Ba2CaSnSe4 (P2/m, monoclinic)
functional: r2SCAN+rVV10
avg. Bader charge (Ba): 1.41 e
avg. Bader charge (Ca): 1.52 e
avg. Bader charge (Sn): 0.95 e
avg. Bader charge (Se): -1.32 e

Ba3PoSe2 (P-3m1, trigonal)
functional: r2SCAN+rVV10
avg. Bader charge (Ba): 1.42 e
avg. Bader charge (Po): -1.35 e
avg. Bader charge (Se): -1.45 e

Mn2Fe(PO4)3 (C2/c, monoclinic)
functional: r2SCAN+U
avg. Bader charge (Mn): 1.97 e
avg. Bader charge (Fe): 2.03 e
avg. Bader charge (P): 3.90 e
avg. Bader charge (O): -1.47 e

Zr3Ru2Ir (P4/mmm, tetragonal)
functional: r2SCAN
avg. Bader charge (Zr): 1.61 e
avg. Bader charge (Ru): -1.51 e
avg. Bader charge (Ir): -1.80 e

SrAgP2O7 (P21/c, monoclinic)
functional: r2SCAN
avg. Bader charge (Ag): 1.11 e
avg. Bader charge (Sr): 1.73 e
avg. Bader charge (P): 3.86 e
avg. Bader charge (O): -1.51 e

Rb2AgBiCl6 (I4/m, tetragonal)
functional: r2SCAN+rVV10
avg. Bader charge (Rb): 0.89 e
avg. Bader charge (Ag): 0.65 e
avg. Bader charge (Bi): 1.72 e
avg. Bader charge (Cl): -0.69 e

SrB2Se6 (Cmce, orthorhombic)
functional: r2SCAN+rVV10
avg. Bader charge (Sr): 1.57 e
avg. Bader charge (B): 0.87 e
avg. Bader charge (Se): -0.55 e

Co2RuInC (P4/mmm, tetragonal)
functional: r2SCAN
avg. Bader charge (Co): 0.30 e
avg. Bader charge (Ru): -0.06 e
avg. Bader charge (In): 0.59 e
avg. Bader charge (C): -1.14 e